Calculated properties

Compound; Symmetry; Case; Method; Remark; Result
MgTaCoZn; F-43m; -; r2SCAN; -; net spin moment 0.00 μ_B/atom
BiGaF8; C2/m; -; HSE06+D3; -; formation energy -2.10 eV/atom
LiMnO4 (lithium permanganate); Cmcm; -; r2SCAN; -; "G 23 GPa; Young's modulus 56 GPa"
Cu5CdSi8O24H4; P-1; -; r2SCAN+U+rVV10; -; V/N 10.9 Å3/atom
Pt2SiP6; P2_1/c; -; r2SCAN; -; V/N 15.7 Å3/atom
Cu3As (copper(I) arsenide); P6_3/mmc; (10-10) face; r2SCAN; -; γ_surf 0.73 J m-2
ZnBeRb2P2(0 1 0) surface; Pmma; -; r2SCAN; -; VBM depth below vacuum 2.82 eV
MoZnTeO6(0 0 1) surface; P2_12_12; -; r2SCAN; on (001), nearest to Mo and O; "H2 dissociation barrier starting from the gas-phase molecule at the r2SCAN level 1.56 eV; E_FS(H2 dissociation, adjacent fragments, r²SCAN) 1.21 eV; r2SCAN transition-state energy for H2 dissociation 1.56 eV"
Pb2ZnHf4C2; R3m; -; r2SCAN; -; formation energy -0.53 eV/atom
NiMgY2O6; P2_1/c; neutral vacant O site (VO); r2SCAN; -; total magnetic moment difference (cell with one vacancy minus perfect cell) 0.00 Bohr magnetons
K2CdO2; C2/c; -; r2SCAN; -; formation energy -1.29 eV/atom
AcO; P-3m1; -; r2SCAN+rVV10; -; "mass density 8.73 g/cm3; energy of cohesion 6.33 eV/atom; density of states at the Fermi level 0.272 per eV per atom"
Hf15AuSr16O48; P-1; -; r2SCAN; the magnetic order is undecided; "maximum magnetic moment on an individual atom 0.37 Bohr magnetons; μ_0M 0.01 T; energy change from FM to the most stable non-FM ordering 0.0 meV per magnetic atom"
Sr2GeN2; P42/mbc; (001) surface; r2SCAN; -; γ_surf 0.52 J m-2
Cu2SiTe2Se; Cmc2_1; Ni replacing Cu (NiCu); r2SCAN, against HSE06's band edges; -; "donor level below the CBM 0.79 eV; ionization energy of the deepest defect level, measured from the nearer band edge 0.23 eV; acceptor energy level E_A measured from the top of the valence band 0.85 eV; classical energy barrier to non-radiative capture at the defect 1.35 eV; acceptor-related emission peak energy 0.70 eV"
K5SbSe4; Cmc21; (130) surface; HSE06, as a correction to r2SCAN+rVV10; a learned potential puts a cut that couldn't be used 0.07 J/m² lower; "ionization potential from the HSE06 hybrid functional 4.00 eV; EA (HSE06, most stable surface) 2.07 eV"